First-principles data

| Formula | Case | Method | Remark | a$_{iso}$(⁷³Ge) [MHz] | ⁷³Ge axial hyperfine parameter b (defined by A∥ = a + 2b) [MHz] |
|---|---|---|---|---|---|
| diamond-cubic Ge | substitutional N impurity neighboring a substitutional C impurity, at the measured lattice, charge -2, spin 1/2, about C1 symmetry, nucleus: Ge with 4 Ge at 2.45 to 2.53 Å, 2.53 Å from the atom with the most spin | DD-PBE0 on HSE06 geometries | probably depends on the cell's size; rough, as it's sensitive to the k-mesh; the isotropic part lacks core polarization | -20.0 | -2.99 |
| rutile GeO$_2$ | F incorporated on the O sublattice neighboring As incorporated on the Ge sublattice, charge +1, spin 1/2, about Cs symmetry, nucleus: Ge with 6 O at 1.84 to 1.93 Å, 2.84 Å from the atom with the most spin | hybrid DFT (HSE06) | this charge is never the stable one; the isotropic part lacks core polarization | -14.6 | -0.14 |